Simulation summary

When the vacancy-vacancy pair (V(O)–V(O)) in Hf1 O4 Zr1 (Pc) (polar orthorhombic phase, Hf and Zr in alternate (001) planes, charge -1, spin 1/2, on the O site with 2 Hf and 2 Zr at a mean 2.19 Å and the O site with 2 Hf and 2 Zr at a mean 2.19 Å, about C1 symmetry, nucleus: Zr with 6 O at 2.07 to 2.24 Å, 3.4 Å from the atom with the most spin) is calculated with HSE06 (remark: hardly checked against measurements for such a metal; this charge is never the stable one; much of the isotropic part may be the PAW potential's error; the isotropic part is numerically unsure by about 3 MHz; the orbital term is left out, and may be large; the isotropic part lacks core polarization), the smallest-magnitude principal value of the ⁹¹Zr hyperfine tensor is 9.97 MHz, the A(⁹¹Zr) principal value (middle in magnitude) is 14.7 MHz and the ⁹¹Zr principal hyperfine coupling constant of largest magnitude is 19.2 MHz.
When the fluorine-vacancy pair (F(O)–V(O)) in monoclinic ZrO₂ (charge 0, spin 1/2, on the O site with 4 Zr at a mean 2.21 Å and the O site with 3 Zr at a mean 2.09 Å, about C1 symmetry, nucleus: Zr with 7 O at 2.04 to 2.29 Å, 5.81 Å from the atom with the most spin) is calculated with HSE06 (remark: hardly checked against measurements for such a metal; much of the isotropic part may be the PAW potential's error; the isotropic part is numerically unsure by about 3 MHz; the orbital term is left out, and may be large; the isotropic part lacks core polarization), the smallest-magnitude principal value of the ⁹¹Zr hyperfine tensor is -7.84 MHz, the A(⁹¹Zr) principal value (middle in magnitude) is -8.90 MHz and the ⁹¹Zr principal hyperfine coupling constant of largest magnitude is -9.54 MHz.
When nitrogen replacing oxygen (N(O)) in zircon (ZrSiO₄) (charge 0, spin 1/2, about Cs symmetry, nucleus: Zr with 7 O at 2.12 to 2.30 Å and 1 N at 2.19 Å, 2.19 Å from the atom with the most spin) is calculated with HSE06 (remark: the isotropic part is numerically unsure by about 3 MHz; the isotropic part lacks core polarization), the smallest-magnitude principal value of the ⁹¹Zr hyperfine tensor is 12.0 MHz, the A(⁹¹Zr) principal value (middle in magnitude) is 14.1 MHz and the ⁹¹Zr principal hyperfine coupling constant of largest magnitude is 15.9 MHz.